Simulation summary

compound	case	functional	remark	total energy difference with respect to the Pca2_1 ferroelectric film [meV per formula unit]
tetragonal P42/nmc ZrO₂ with La substituting 6.25% of the cation sites and charge-compensating vacancies on 1.56% of the O sites	epitaxially strained to the (001) plane of the polar phase at 0% biaxial strain, in its own lowest-energy orientation, single Zr₃₀La₂O₆₃ SQS	PBEsol	the same calculation in r2SCAN+rVV10 missed its lab check	6.4
Lu-doped polar orthorhombic Hf₀.₅Zr₀.₅O₂ (Pca2₁) with Lu on 6.25% of cation sites and charge-compensating vacancies on 1.56% of O sites	epitaxially strained to the (001) plane of the polar phase at -2% biaxial strain, in its own lowest-energy orientation, single Hf₁₅Zr₁₅Lu₂O₆₃ SQS	r2SCAN	not checked against measurements	-23.8
Y:Hf₀.₅Zr₀.₅O₂ in the antipolar Pbca phase, 12.5 cation% Y, with compensating V_O on 3.12% of O sites	epitaxially strained to the (001) plane of the polar phase at -2% biaxial strain, in its own lowest-energy orientation, single Hf₁₄Zr₁₄Y₄O₆₂ SQS	HSE06 on r²SCAN+rVV10 geometries	not checked against measurements	-32.4
tetragonal (P42/nmc) HfO2 with Sn on 6.25% of the cation sites	clamped to the polar phase's (111) plane at +2% biaxial strain, in its own lowest orientation, one quasi-random Hf30Sn2O64 cell	LDA	the same calculation in r2SCAN+rVV10 missed its lab check; the tetragonal cell is distorted, and is tetragonal only on average	40.9
Y-doped polar orthorhombic HfO₂ (Pca2₁) with Y on 6.25% of cation sites and charge-compensating vacancies on 1.56% of O sites	epitaxially strained to the (001) plane of the polar phase at 0% biaxial strain, in its own lowest-energy orientation, single Hf₃₀Y₂O₆₃ SQS	HSE06 on r²SCAN+rVV10 geometries	not checked against measurements	0.0
Sr-doped polar orthorhombic Hf₀.₅Zr₀.₅O₂ (Pca2₁) with Sr on 6.25% of cation sites and charge-compensating vacancies on 3.12% of O sites	epitaxially strained to the (111) plane of the polar phase at -2% biaxial strain, in its own lowest-energy orientation, single Hf₁₅Zr₁₅Sr₂O₆₂ SQS	r2SCAN	not checked against measurements	0.0
tetragonal (P42/nmc) Hf0.5Zr0.5O2 with Ti on 12.5% of the cation sites	clamped to the polar phase's (001) plane at -2% biaxial strain, in its own lowest orientation, one quasi-random Hf14Zr14Ti4O64 cell	r2SCAN	the same calculation in r2SCAN+rVV10 missed its lab check; the tetragonal cell is distorted, and is tetragonal only on average	7.9
antipolar orthorhombic (Pbca) ZrO2 with Sc on 12.5% of the cation sites and compensating vacancies on 3.12% of the O sites	clamped to the polar phase's (001) plane at -2% biaxial strain, in its own lowest orientation, one quasi-random Zr28Sc4O62 cell	HSE06 on r²SCAN+rVV10 geometries	not checked against measurements; the polar phase is strongly distorted	-26.2